{"compound": "gas-phase reaction Rh(allyl)(cod) + NH3 → Rh(NH2)(cod) + propene", "system": "cod: 1,5-cyclooctadiene", "method": "transition-state theory on ωB97M(2)//PBE0-D3(BJ)", "remark": "not checked against measurements; the saddle lies below the separated products; the barrier from the reactants' complex may be much higher", "log10 of the rate per molecule in s⁻¹ at a co-reactant partial pressure of 100 Pa and 200 °C": -7.3, "log10 of the rate per molecule in s⁻¹ at a co-reactant partial pressure of 100 Pa and 300 °C": -5.6, "log10 of the rate per molecule in s⁻¹ at a co-reactant partial pressure of 100 Pa and 400 °C": -4.5}